Simulation summary

N2BrCl [C2/c] by r2SCAN+rVV10 => ΔE(VB1–VB2) 0.73 eV
Rb3TlCr2O8 [P-3m1, trigonal] by r²SCAN => ΔE(VB1–VB2) 0.49 eV
CaGaO(BO3) [Ccc2, orthorhombic] by r²SCAN => ΔE(VB1–VB2) 0.00 eV
C30H14F10 [P-1, triclinic] by r2SCAN+rVV10 => ΔE(VB1–VB2) 1.05 eV
CsBiMgI6 [P312, trigonal] by r2SCAN+rVV10 => ΔE(VB1–VB2) 0.03 eV
Rb3NdBi2Se6 [C2/m, monoclinic] by r2SCAN+rVV10 => ΔE(VB1–VB2) 0.11 eV
MoO3 [Pc, monoclinic] by r²SCAN => ΔE(VB1–VB2) 0.00 eV
Ba2BiAlSe5 [Cmc21, orthorhombic] by r2SCAN+rVV10 => ΔE(VB1–VB2) 0.02 eV
V2Te2O9 [Fdd2, orthorhombic] by r²SCAN => ΔE(VB1–VB2) 0.02 eV
Tl2PbZrSe4 [C2/c] by r2SCAN+rVV10 => ΔE(VB1–VB2) 0.84 eV
AsI3 [P-31m, trigonal] by r2SCAN+rVV10 => ΔE(VB1–VB2) 0.00 eV
GaIF [P-1] by r2SCAN+rVV10 => ΔE(VB1–VB2) 0.16 eV
K2ZrTeS2 [Cmcm, orthorhombic] by r2SCAN+rVV10 => ΔE(VB1–VB2) 0.42 eV
Cu2ZnGeTe2S2 [C2, monoclinic] by r²SCAN => ΔE(VB1–VB2) 0.01 eV
Pb2TiGeO6 [P4mm, tetragonal] by r²SCAN => ΔE(VB1–VB2) 0.00 eV
LiAg2BrCl2 [Cmc21, orthorhombic] by r2SCAN+rVV10 => ΔE(VB1–VB2) 0.01 eV
K3Sr(CO3)(PO4) [P21/m] by r²SCAN => ΔE(VB1–VB2) 0.00 eV
Sr2GeP2 [P21/c, monoclinic] by r2SCAN+rVV10 => ΔE(VB1–VB2) 0.00 eV
BaV2O6 [C222] by r²SCAN => ΔE(VB1–VB2) 0.08 eV
Ag2BiF5 [Pnma, orthorhombic] by r²SCAN => ΔE(VB1–VB2) 0.00 eV
TlCaF5 [C2/c, monoclinic] by r²SCAN => ΔE(VB1–VB2) 0.03 eV
Rb6GeCl8 [R-3, rhombohedral] by r2SCAN+rVV10 => ΔE(VB1–VB2) 0.91 eV
Ca2[B3O4(OH)4]Cl [P21/c] by r²SCAN => ΔE(VB1–VB2) 0.00 eV
C12H8Cl3NO2S [P-1, triclinic] by r2SCAN+rVV10 => ΔE(VB1–VB2) 0.00 eV
SrBO2(OH) [P21/c, monoclinic] by r²SCAN => ΔE(VB1–VB2) 0.00 eV
ordered SrCd0.5Zn0.5OS [P3m1, trigonal] by r²SCAN => ΔE(VB1–VB2) 0.00 eV
AuSb(PO4)2 [C2/m, monoclinic] by r²SCAN => ΔE(VB1–VB2) 0.02 eV
Rb2ZnSeS [P21/m, monoclinic] by r2SCAN+rVV10 => ΔE(VB1–VB2) 0.01 eV
Ba2PmPaAs4 [P2/m, monoclinic] by r2SCAN+rVV10 => ΔE(VB1–VB2) 0.26 eV
ZnTiWO6 [P-31c, trigonal] by r²SCAN => ΔE(VB1–VB2) 0.05 eV
Y7Ta3O18 [P-1, triclinic] by r²SCAN => ΔE(VB1–VB2) 0.04 eV
Li2BeCl4 [I-42m, tetragonal] by r²SCAN => ΔE(VB1–VB2) 0.07 eV